Calculated properties

formula	space group	theory	largest local moment [μ_B]	saturation magnetization [T]	energy change from FM to the most stable non-FM ordering [meV per magnetic atom]
FeSnF5	I4	r²SCAN+U	3.99	0.00	-31